{"compound": "3C-silicon carbide", "space_group": "F-43m, cubic", "system": "silicon-site tungsten, q = +2, without phonon-carrier scattering", "method": "PBEsol (partly with r2SCAN force constants) + T-matrix and Boltzmann transport", "remark": "the same calculation in r2SCAN missed its lab check on dopants that give free carriers; the defect's scattering is probably a little low; rough, as it's largely extrapolated to long waves; from a small supercell, whose images affect the defect strongly", "lattice part of the thermal conductivity at room temperature with 1 × 10²¹ defects per cm³ [W/m-K]": 39.9}